Computed values

formula, space group, theory, proportion of selenium p states at the valence band edge [%]
Bi2Mn2Se5, P-3m1, r2SCAN+rVV10, 76